Calculated properties

* Mg5S4Se (I4/mmm): PET-OMat-S (machine-learned potential) average volume per atom 18 Å3/atom
* rubidium silver gold selenide (RbAg2AuSe2) (C2/m): vdW-DF (remark: doubtful: it relaxed to a cell whose proportions differ from the given one's by over 8%) bulk modulus 19 GPa
* Cs2GeF2Br3Cl (Fmm2): HSE06 hybrid DFT ⟨d_NN⟩ for Br 2.485 Å
* Pb4Se3Te (Cmmm), neutral Pb interstitial, 32-atom cell: LC-ωPBE calculated ε(lowest unoccupied) − ε(highest occupied) 3.633 eV
* hafnium vanadium fluoride (HfVF6) (Fm-3m): GW (G0W0 from r²SCAN) calculated maximum gap around the Fermi energy 5.982 eV, calculated ε(lowest unoccupied) − ε(highest occupied) 4.407 eV
* Mg2CdHgTe4 (P3m1): DFT (PBEsol) effective mass of electrons 0.07 m_0
* ordered CaMg1.5Zn0.5 (P63/mmc), (10-10) face, slab thickness = 10.6 Å: DFT (PBEsol) γ_surf 0.8 J/m2
* palladium zinc fluoride (PdZnF4) (I-4), Br(F) center, substitution level 1/16: DFT (PBEsol) substitution energy 1.5 eV
* Nb-Pt compound NbPt2 (Immm), Cr(Nb) center, substitution level 1/9: r²SCAN+rVV10 average DOS within approximately ±0.4 eV of the Fermi level 0.542 states/eV per atom, spin polarization near the Fermi level 1.35 %, maximum site-projected spin moment 3.037 μ_B
* Ti-Nb-Pt compound Ti4Nb3Pt2 (P-3m1), neutral V(Nb) center (14-fold site), 36-atom cell, chemical potentials of the pure elements: HSE06 hybrid DFT (remark: doubtful: it includes the strain energy of another functional's geometry) ΔE_f 2.3 eV
* lithium uranium oxide (LiUO3) (R3c), (11-20) face, slab thickness = 8.1 Å: HSE06 hybrid DFT magnetization M 0.2 Bohr magnetons per atom
* ordered Ta0.5Nb0.5MoP2 (P3m1), Cl(P) center (site 3 of 8), 4.17% Cl-doped: BEEF-vdW average DOS within approximately ±0.4 eV of the Fermi level 0.478 states/eV per atom
* ordered Hg0.5Cd0.5Se0.5Te0.5 (R3m), neutral Te(Hg) center, supercell of 28 atoms: mBJ calculated maximum gap around the Fermi energy 0.578 eV, calculated ε(lowest unoccupied) − ε(highest occupied) 0.578 eV
* Mg-Sn compound MgSn2 (C2/m), (110) face, slab thickness = 6.1 Å: DFT-LDA average DOS within approximately ±0.2 eV of the Fermi level 0.325 states/eV per atom
* Ag2CuSbS4 (I-42m), I(S) center, substitution level 1/16: r2SCAN meta-GGA average DOS within approximately ±0.4 eV of the Fermi level 0.307 states/eV per atom
* β-MgMoO4 (C2/m), Si substituting for O (site 2 of 5), 1 in 32: DFT (PBEsol) total spin moment m_s of the cell 2 μ_B